DFT-r2SCAN predicts that a neutral Au-on-Zr antisite in intermetallic Zr3Pt2AuAl3 (#157) (54-atom simulation cell) has an average outward displacement of the defect's nearest neighbors of -0.021 angstrom and a maximum host-atom displacement of 0.104 angstrom.
rev-vdW-DF2 predicts that a (001)-oriented intermetallic La2PtPd2 surface (#71) (12.1 Å thin film) has a work function of 2.47 eV.
DFT-PBEsol predicts that a neutral Cu vacancy in intermetallic Pt3Cu (#65) (32-atom simulation cell) has a DOS near E_F (about ±0.4 eV) of 0.995 states/eV per atom.
vdW-DF-cx predicts that Se-site P (3-fold site) in lead cadmium selenide (PbCdSe2) (#160) (on 1 of 14 sublattice sites) has a M_tot per cell of 0.961 Bohr magnetons and a maximum local spin moment of 0.503 Bohr magnetons.